Simulation summary

The reaction O-H* + HfCp2Cl2 → O-Hf(C5H5)2Cl* + HCl (HfCp2Cl2 = dichlorobis(cyclopentadienyl)hafnium) at a full inhibitor layer of (dimethylamino)trimethylsilane (bound by SiMe3(NMe2) + H* → SiC3H9* + C2H7N; 2.8 per nm²) on a-SiO2 slab with 4.1 surface OH per nm² (1.45 nm² surface unit cell) was studied in rev-vdW-DF2//r2SCAN+rVV10 (remark: not checked against measurements; a higher saddle may lie on the way; one patch of a glass that a learned potential made; the slab has a lower form), where its transition-state energy (relative to the separated reactants) equals 2.78 eV, its activation barrier (from the adsorbed state) equals 3.34 eV and its shift of the transition-state energy by the inhibitor (inhibited less uninhibited surface, each at its best site) equals 3.07 eV.
Within DFT-r2SCAN, the 11 non-hydroxyl O atoms (those within 4 Å of the defect) at interstitial H (charge -1; as a hydroxyl; nearest metals Zn at 2.3 Å, Zn at 2.6 Å, Zn at 2.6 Å, In at 2.7 Å and Zn at 2.9 Å) in amorphous InGaZnO4 (cooled at 3 K/ps) (remark: not checked against measurements; a learned potential made the glass; metals trap two of the electrons, and in HSE06 such forms are almost never as stable as charge +1; includes a lasting rearrangement of the glass; without the cell's charged background, about 0.2 eV higher per unit of positive charge) is found to have a mean initial-state O 1s binding-energy shift (relative to the same atoms without the defect) of 0.19 eV.
tetragonal (P42/nmc) Hf0.5Zr0.5O2:Ba with Ba at a cation-site fraction of 3.12% and compensating V_O at an O-site fraction of 1.56% (polar-phase (111) in-plane lattice, ε∥ = 0%, this phase in its lowest-energy epitaxial orientation, single quasirandom Zr16Hf15BaO63 supercell) was studied in DFT-PBEsol (remark: not checked against measurements; the tetragonal cell is distorted, and is tetragonal only on average), where its theoretical band gap (counting any defect levels) equals 3.9 eV.
Within harmonic transition-state theory on r2SCAN+rVV10//rev-vdW-DF2, the reaction Mo(NH)(CO)3* → Mo(CO)3* + NH* on Mo/N-terminated β-Mo2N(001) (remark: the same calculation in rev-vdW-DF2 missed its lab check on barriers) is found to have a log10 of the forward rate constant in s⁻¹ (200 °C) of 6.1, a log10 of the forward rate constant in s⁻¹ (300 °C) of 7.4, a log10 of the forward rate constant in s⁻¹ (400 °C) of 8.2 and a log10 of the backward rate constant in s⁻¹ (300 °C, per site at unit coverages) of 9.1.
Within B2GP-PLYP-D3(BJ)//ωB97X-D3(BJ), dissociative electron capture by gaseous AlCl2(SH) to form the AlCl2⁻ anion and neutral SH (remark: not checked against measurements) is found to have a thermochemical threshold energy at 0 K of 1.68 eV.
cyclo[CH(CH2CH3)CH2CH2CH2CH2CH2]* + * → cyclo[C(CH2CH3)CH2CH2CH2CH2CH2]* + H* over Mo(110) was studied in RPBE//rev-vdW-DF2, where its energy of the transition state relative to the gas-phase reactant equals 1.93 eV.
Within HSE06-D3(BJ)//r2SCAN+rVV10, the etch step (*Si)SiF3 → *SiF + SiF2(g) (SiF2 leaving; once the site has reacted with 2 HF) on Si(100)-(2×1), with one H on each dimer atom (1.18 nm² cell) (remark: r2SCAN+rVV10 missed its lab check on barriers) is found to have an activation barrier of 2.24 eV, a reverse barrier (from the adsorbed products) of 0.43 eV and an overall barrier (largest rise from any state to a later one, desorption included) of 2.25 eV.
The Bi_Hf defect in m-HfO2 (spin-polarized, total moment 0 μB at charge state +1 and 1 μB at charge state 0) was studied in HISS (remark: one charge is never the lowest (negative U); this method missed its lab check), where its transition level above valence band (+1/0) equals 2.73 eV and its transition level below conduction band (+1/0) equals 3.85 eV.
Within harmonic transition-state theory on RPBE//rev-vdW-DF2, the reaction RuCl4* + Si(CH3)3* → RuCl3* + SiCl(CH3)3* on Ru(0001) (remark: close to its periodic image, so may depend on the cell's size; the barrier may be too low, as DFT didn't follow the whole path; only an estimate, as no saddle converged) is found to have a log10 of the forward rate constant in s⁻¹ (200 °C, per site at unit coverages) of -8.2, a log10 of the forward rate constant in s⁻¹ (300 °C, per site at unit coverages) of -3.9, a log10 of the forward rate constant in s⁻¹ (400 °C, per site at unit coverages) of -0.9 and a log10 of the backward rate constant in s⁻¹ (300 °C, per site at unit coverages) of -2.7.
Within r2SCAN ΔSCF on r2SCAN+rVV10 geometries, a Cl atom (bonded to 2 Ga of the surface) of the adsorbed product of the step HfCl4 → HfCl3* + Cl* on bare β-Ga2O3(010) (coverage 0.73 per nm²) (remark: its lab check passed, but had no case like this; the surface is metastable, as it has a lower form; the product may have lower forms) is found to have a core-level Cl 2p3/2 binding energy (from the vacuum level of the adsorbate-free surface, calibrated to one measured line) of 205.39 eV.
Within PBE0-D3(BJ)//ωB97X-D3(BJ), gaseous NiH⁻ (triplet, anion of: nickel monohydride) (remark: the singlet is spin-contaminated, so the true gap is probably about twice this; a ground state's spin is unsure) is found to have an electronic energy of the singlet relative to the triplet of 0.16 eV.
The reaction Si-CH3 + H2O → Si-OH + CH4 of one molecule with one Si-CH3 bond in hydrogenated amorphous silicon carbonitride (SiCN:H) with 39% H (modelled as Si36N22C28H54) (at one 1.87 Å bond picked as typical, with the attacked Si bonded to 2 N and 2 C, and the leaving C to 3 H and 1 Si at angles of 110°, 111° and 113° to the bond, with the molecule beside it, before it reacts) was studied in r2SCAN+rVV10 (remark: the glass is a bond-switching model), where its distance from the attacked Si to the leaving C equals 1.87 Å, its distance from the attacked Si to the molecule's O equals 4.40 Å, its distance from the molecule's O to the transferred H equals 0.97 Å and its distance from the leaving C to the transferred H equals 4.32 Å.
Within HSE06 (partly with r2SCAN force constants) + T-matrix and Boltzmann transport, the Mg_C defect in 4H-CSi (polytype 4H, Mg relaxed away from the quasi-cubic C position, defect charge +2, 2 unpaired electrons, 1×10²⁰ defects per cm³, phonon scattering by carriers excluded) (remark: the same calculation in r2SCAN missed its lab check on dopants that give free carriers; the defect's scattering is probably a little low; leaves out scattering by the defect's spin or reorientation; from a small supercell, whose images affect the defect strongly) is found to have a mean phonon-defect scattering rate from the force-constant change alone (2 THz) of 0.77 ns⁻¹, a mean phonon-defect scattering rate from the force-constant change alone (3 THz) of 7.2 ns⁻¹, a mean phonon-defect scattering rate from the force-constant change alone (4 THz) of 300 ns⁻¹, a mean phonon-defect scattering rate from the force-constant change alone (6 THz) of 91 ns⁻¹, a mean phonon-defect scattering rate from the force-constant change alone (8 THz) of 200 ns⁻¹ and a mean phonon-defect scattering rate from the force-constant change alone (12 THz) of 230 ns⁻¹.
Within HSE06 on r2SCAN+rVV10 geometries, 1L-SnS2 on polar 1L-CuInP2Se6 (cells: √3×√3 on 1×1, rotation: 30°, strained to fit: polar layer, its dipole: away from SnS2, its contact side: without Cu) (remark: not checked against measurements) is found to have a valence band maximum relative to the vacuum above (at Γ in the supercell's folded zone) of -6.358 eV, a share of the valence band maximum on layer 1 from the bottom of 100 %, a share of the valence band maximum on layer 2 from the bottom of 0.00 %, a conduction band minimum relative to the vacuum above (at M in the supercell's folded zone) of -4.925 eV, a share of the conduction band minimum on layer 1 from the bottom of 3 % and a share of the conduction band minimum on layer 2 from the bottom of 97 %.
An O atom (bonded to 2 Ga and 1 Zn at 1.81 to 2.01 Å) in amorphous mixed oxide of indium, gallium and zinc in the atomic proportions 2:1:2 (melt-quench model no. 1, without defects) was studied in HSE06 on r2SCAN geometries (remark: such values missed their lab check; a learned potential made the glass), where its quadrupole coupling C_Q of ¹⁷O equals -5.06 MHz.
fluorine incorporated in place of oxygen in an amorphous oxide of In, Ga and Zn in the atomic ratio 1:1:4 (average over sites) was studied in DFT-HSE06 (remark: a learned potential made the glass; not checked against measurements; the sites that gave a value needn't be typical), where its reaction energy of filling the O vacancy (negative if favourable) (from ½F2, charge 0 when empty and +1 when filled, Fermi level at the conduction band minimum) equals -4.27 eV and its reaction energy of filling the O vacancy (negative if favourable) (from ½F2, charge +2 when empty and +1 when filled, Fermi level at the conduction band minimum) equals -4.73 eV.
a pseudomorphic Pd overlayer on Ir(110) was studied in r2SCAN+rVV10 (remark: this method missed its lab check on wetting; this method wrongly makes the bulk metal magnetic), where its energy per atom to add monolayer 1 from the unstrained bulk metal (negative if it wets) equals -0.63 eV, its energy per atom to add monolayer 2 from the unstrained bulk metal equals -0.17 eV, its energy per atom to add monolayer 3 from the unstrained bulk metal equals 0.09 eV and its change in surface energy from the first monolayer, against the bulk metal equals -0.98 J/m².
The reaction Ru(dmbd)(CO)3 → C9H9O3Ru* + H* (by C-H scission; Ru(dmbd)(CO)3 = tricarbonyl(2,3-dimethylbutadiene)ruthenium) on native oxide of molybdenum, modeled as amorphous MoO3 with 4.1 OH per nm² (1.46 nm² periodic slab, gas held at 10 Pa) was studied in transition-state theory on r2SCAN+rVV10 (remark: this method missed its lab check on sticking probabilities; a by-product's leaving isn't counted; an electron probably moves on adsorption; from a constrained structure, not a true saddle; one patch of a glass that a learned potential made; the product can fall back, so it assumes a further step that takes 1 s; with estimated vibrations), where its log10 of the net rate per site in s⁻¹, ignoring competing reactions (150 °C) equals -7.9, its log10 of the net rate per site in s⁻¹, ignoring competing reactions (250 °C) equals -9.2, its log10 of the net rate per site in s⁻¹, ignoring competing reactions (350 °C) equals -10.1 and its log10 of the net rate per site in s⁻¹, ignoring competing reactions (450 °C) equals -10.7.
solid Ru(C14H24OSi2)(CO)3 (C14H24OSi2 has SMILES C[Si](C)(C)C1=C2CCCC2=C([Si](C)(C)C)C1=O) (molecular solid, space group P212121, 4 formula units in the primitive cell) was studied in rev-vdW-DF2, where its mean Ru-C bond length equals 2.152 Å, its shortest intermolecular C-H contact equals 2.64 Å, its shortest intermolecular O-C contact equals 3.07 Å, its shortest intermolecular H-H contact equals 2.23 Å and its shortest intermolecular Ru-O contact equals 4.22 Å.
interstitial C at the Si-terminated CoSi2(111)/Ru(0001) coincidence interface (0.86 nm² of interface per solute atom, supercell with 7:13 surface cells, rotation angle 5.2°, in-plane strains in Ru of 2% and 2%) was studied in DFT-PBEsol (remark: the same calculation in r2SCAN missed its lab check; an idealized interface, with no sites tried inside the Ru; the conductor would break within itself first), where its Rice-Wang change in the work of separation per solute atom (negative if embrittling) (solute on the CoSi2 fracture surface) equals 1.48 eV.
single Zn atom on free-standing graphene with a six-atom vacancy (one ring removed) whose 6 edge atoms are substituted by N (adsorption geometry, 66-atom sheet under periodic boundary conditions) was studied in r2SCAN+rVV10, where its work function (on the atom's side) equals 4.06 eV.
Within DD-PBE0 on HSE06 geometries, a nearest-neighbor Al_Zn–V_Zn pair in wurtzite OZn (P6_3mc) (charge +1, spin 1, about Cs symmetry, nucleus: Zn with 4 O at 1.93 to 2.01 Å, 2.01 Å from the atom with the most spin, mean of 2 alike) (remark: the isotropic part lacks core polarization) is found to have an isotropic ⁶⁷Zn hyperfine coupling a of -9.01 MHz and an axial ⁶⁷Zn hyperfine coupling b (A∥ = a + 2b) of 1.13 MHz.
The Ge_Ta defect in LiNbO3-type LiO3Ta was studied in r2SCAN with HSE06 band edges (remark: a charge may not be stable; the host's gap is unsure; the carriers probably lie mostly on the host's atoms; this method missed its lab check), where its transition level above valence band (+3/-1) equals 1.13 eV, its transition level below conduction band (+3/-1) equals 4.31 eV, its transition level above valence band (-1/-3) equals 5.07 eV and its transition level below conduction band (-1/-3) equals 0.37 eV.
Within r2SCAN+rVV10, a shorted capacitor of tetragonal (P4mm) BaTiO3 (001) between RuO2-ended SrRuO3(001) electrodes (17 cation planes thick, ending in BaO, cubic perovskite SrRuO3 strained to fit the film, abrupt single-domain model, with Pb in place of all the outermost cations at its top interface, polarized toward the top interface) (remark: not checked against measurements; sensitive to spin) is found to have an electric displacement field in the film's middle of 21.3 μC/cm².